First-principles data

According to HSE06, monoclinic rubidium hydrogen sulfide (RbHS) (P2_1/m, #11) has an average distance from the Rb site to its 10 nearest neighbors of 3.398 angstrom.
At the PBEsol+DMFT level, tetragonal La2Pd2PBiO2 (P4mm, #99) (P = 10 GPa) shows a computed bandgap of 0.00 eV.
At the HSE06 level, monoclinic KLa2NbO6 (C2/m, #12) (remark: without LO-TO splitting) shows a top zone-centre optical mode of 812 cm-1.
According to TASK, MnPtNi2 (I-4m2) has a total magnetic moment per atom of 1.46 μB per atom.